{"formula": "ScCoIn5", "sg": "P4/mmm", "xc": "PBEsol", "average DOS within approximately ±0.4 eV of the Fermi level [states/eV per atom]": 0.420}
{"formula": "niobium sulfide (Nb₅S₄)", "sg": "I4/m, no. 87", "case": "Te_S defect, 1 in 12", "xc": "rMS-RPBEl", "remark": "doubtful: it includes the strain energy of another functional's geometry", "substitutional energy [eV]": 1.24}
{"formula": "WP2", "sg": "Cmc21", "case": "C substituting for P (5-fold site), 6.25% C", "xc": "PBEsol", "average DOS within approximately ±0.4 eV of the Fermi level [states/eV per atom]": 0.213}
{"formula": "CaYNi2As2", "sg": "P63/mmc", "case": "neutral Y vacancy, 36-atom cell, from the pure elements", "xc": "AM05", "remark": "doubtful: it includes the strain energy of another functional's geometry", "E_f [eV]": 5.23}